Computed values

Task: estimate the r2SCAN+rVV10 result for cerium-doped o-HfO2 (Pbcn), dopant content 6.25% of cation sites (on a (001) polar-phase template at -1% epitaxial strain, in its own energetically favored orientation, one Hf30Ce2O64 quasirandom configuration).
Answer: effective coordination number (ECN) of Ce 5.8, mean bond length at Ce sites 2.233 angstrom, effective coordination number (ECN) of Hf 5.8, mean bond length at Hf sites 2.085 angstrom, effective coordination number (ECN) of O 2.9 and mean bond length at O sites 2.090 angstrom

Q: What does r2SCAN+rVV10 give for tetragonal (P42/nmc) Hf0.5Zr0.5O2 doped with 6.25 at.% Ce (cation basis) (on a (111) polar-phase template at 0% epitaxial strain, in its own energetically favored orientation, one Hf15Zr15Ce2O64 quasirandom configuration)?
A: The effective coordination number (ECN) of Ce is 7.5, the mean bond length at Ce sites is 2.292 angstrom, the effective coordination number (ECN) of Hf is 6.5, the mean bond length at Hf sites is 2.140 angstrom, the effective coordination number (ECN) of Zr is 6.7 and the mean bond length at Zr sites is 2.157 angstrom.

Task: estimate the r2SCAN+rVV10 result for cerium-doped ZrO2, monoclinic P21/c polymorph, 12.5% cation-site doping (on a (001) polar-phase template at 0% epitaxial strain, in its own energetically favored orientation, one Zr28Ce4O64 quasirandom configuration).
Answer: effective coordination number (ECN) of Ce 6.7, mean bond length at Ce sites 2.255 angstrom, effective coordination number (ECN) of Zr 6.7, mean bond length at Zr sites 2.146 angstrom, effective coordination number (ECN) of O 3.4 and mean bond length at O sites 2.156 angstrom

Task: estimate the r2SCAN+rVV10 result for cerium-doped ZrO2, monoclinic P21/c polymorph, 6.25% cation-site doping (on a (001) polar-phase template at 0% epitaxial strain, in its own energetically favored orientation, one Zr30Ce2O64 quasirandom configuration).
Answer: effective coordination number (ECN) of Ce 6.7, mean bond length at Ce sites 2.251 angstrom, effective coordination number (ECN) of Zr 6.7, mean bond length at Zr sites 2.144 angstrom, effective coordination number (ECN) of O 3.4 and mean bond length at O sites 2.149 angstrom